Al1 Ga4 In3 Sb8 (Pm)
functional: r2SCAN
E$_f$: -0.21 eV/atom

Al3 Au1 In2 Se8 (P$\bar{4}$)
functional: r2SCAN
E$_f$: -0.77 eV/atom

Ag1 Ba2 F2 Li1 Te2 (P$\bar{4}$m2)
functional: LDA
E$_f$: -2.36 eV/atom

Be3 Cd3 Se2 Te4 (Cm)
functional: PBEsol
E$_f$: -0.41 eV/atom

Fe1 Ni1 S1 (P$\bar{3}$m1)
functional: rev-vdW-DF2
E$_f$: -0.20 eV/atom

F8 In1 Na5 (R$\bar{3}$m)
functional: PBEsol
E$_f$: -2.66 eV/atom

Bi2 S4 Sr1 (Cmcm)
functional: PBEsol
E$_f$: -0.90 eV/atom

C1 Nb3 Sn1 (Cmcm)
functional: PBEsol
E$_f$: -0.45 eV/atom

Au4 Ga1 Y1 (Cmmm)
functional: PBEsol
E$_f$: -0.49 eV/atom

Co1 Fe1 Ga2 Ir2 Zr2 (P$\bar{4}$m2)
functional: MACE-MPA-0 (machine-learned potential)
E$_f$: -0.53 eV/atom

Mn1 Ni4 (I4/m)
functional: HSE06
remark: doubtful: it includes the strain energy of another functional's geometry
E$_f$: -0.13 eV/atom

Al1 Cu2 Ga1 Se4 (I$\bar{4}$)
functional: HSE06
E$_f$: -0.73 eV/atom

BTl3Al3Sb7 (R3m)
functional: PBEsol
E$_f$: 0.21 eV/atom

Hf5MoC6 (C2/m)
functional: PBEsol
E$_f$: -0.85 eV/atom

Ag3 Au4 (Immm)
functional: r²SCAN+SOC
remark: doubtful: it includes the strain energy of another functional's geometry
E$_f$: -0.07 eV/atom

Tl2PbMo2O8 (R-3m)
functional: AM05
remark: doubtful: it includes the strain energy of another functional's geometry
E$_f$: -1.68 eV/atom

Fe1 Gd3 In1 (Pm$\bar{3}$m)
functional: PBEsol
E$_f$: -0.14 eV/atom

Ge1 Hf1 Si1 Zr1 (P2$_1$/m)
functional: optB88-vdW
E$_f$: -0.74 eV/atom

Al4 As3 In2 Sb3 (P3m1)
functional: LDA
E$_f$: -0.19 eV/atom

ordered MoSe$_{0.25}$Te$_{1.75}$ (Pm)
functional: vdW-DF-cx
remark: doubtful: it includes the strain energy of another functional's geometry
E$_f$: -0.25 eV/atom

ordered LuTe$_{0.5}$S$_{0.5}$ (P6$_3$/mmc)
functional: PET-OMat-S (machine-learned potential)
E$_f$: -1.55 eV/atom

Bi1 Cs1 Na2 (R$\bar{3}$m)
functional: LDA
remark: doubtful: it includes the strain energy of another functional's geometry
E$_f$: -0.41 eV/atom

Cu1 O1 Sc1 Se1 (R$\bar{3}$m)
functional: r2SCAN
E$_f$: -2.01 eV/atom

Si5Ge4Sn (Imm2)
functional: LDA
remark: doubtful: it includes the strain energy of another functional's geometry
E$_f$: 0.05 eV/atom

Pb2 Pt2 S1 Se3 (P4mm)
functional: optB88-vdW
E$_f$: -0.29 eV/atom

SnH3BCl5NSi (P21/m)
functional: LDA
E$_f$: -0.85 eV/atom

Ge3 In1 Ir4 Sr2 (P$\bar{4}$m2)
functional: PBEsol
E$_f$: -0.52 eV/atom

BaCaMg4Bi4 (Cmme)
functional: mBEEF
remark: doubtful: it includes the strain energy of another functional's geometry
E$_f$: -0.56 eV/atom

Cl6 In1 Pb1 Sc1 (P312)
functional: PBEsol
E$_f$: -1.53 eV/atom

As2 Ca2 Cs1 Rb1 (P4mm)
functional: HSE06
E$_f$: -0.95 eV/atom

Hf3 S1 Se2 Te3 (P3m1)
functional: rMS-RPBEl
remark: doubtful: it includes the strain energy of another functional's geometry
E$_f$: -1.08 eV/atom

Mg2 O6 Sb1 Sc1 (R3)
functional: PBEsol
E$_f$: -2.62 eV/atom